Computed values

[r²SCAN+rVV10] perovskite BaZrO3 with 1 Ca for Ba in 8 formula units, stress-free, space group Pm (remark: not checked against measurements): effective coordination number of Ca = 6.1, largest displacement of Ca from its ideal site = 0.52 Å, mean bond length of Zr = 2.099 Å, shortest bond of Zr = 2.070 Å, effective coordination number of Zr = 6, largest displacement of Zr from its ideal site = 0.06 Å